According to r2SCAN+rVV10, Ga2SnTe (space group I-42d) has a ΔE for the lowest-energy site swap of two unlike atoms of 0.43 eV.

According to r²SCAN, the LiIrGa (21-30) surface (space group P6_3/mmc) has a workfunction of 3.8 eV.

At the r²SCAN level, Gd(OH)2Cl (space group P2_1/m) shows a formation energy per atom of -2.3 eV atom⁻¹.

According to optB86b-vdW, Nd2O2Se (neodymium oxyselenide) (space group P-3m1) (remark: 4f moments left out) has a net spin moment of 0.0 μ_B/atom.

According to PBEsol, the (332) face of Zr2Si (dizirconium silicide) (space group I4/mcm) has an E_surf of 2.2 J m⁻².

At the r2SCAN, harmonic level, HfTaN2 (space group Pbcm) shows a lowest optical phonon frequency ω_opt(Γ) in r2SCAN (< 0 if imaginary) of 113 1/cm, a r2SCAN maximum zone-center phonon frequency without the nonanalytic correction of 657 1/cm, a lowest wavenumber of the cell-doubling phonons calculated with r2SCAN (negative if imaginary) of 76 1/cm, a r2SCAN imaginary soft-mode frequency (most negative value, 0 if none) of 0 1/cm, a highest phonon frequency calculated with r2SCAN of 659 1/cm and an average phonon frequency (r2SCAN) of 351 1/cm.

According to r²SCAN, the WIrB4 (20-21) surface (space group P-6m2) has an E_surf of 2.5 J m⁻².

According to r2SCAN+rVV10, Ba2Si (dibarium silicide) (space group Pnma) has a Wulff-averaged surface energy of 0.63 J m⁻², an area fraction of the dominant facet family in the Wulff shape of 21 %, a flatness of the crystal's equilibrium form of 1.03, an equilibrium crystal shape (ECS) elongation of 1.09, a particle sphericity from the Wulff construction of 0.95 and a 5 nm particle formation energy of -0.284 eV atom⁻¹.